First-principles data

Bi14PdBr16 (P-1) by r2SCAN+rVV10 -> E_f -0.56 eV/atom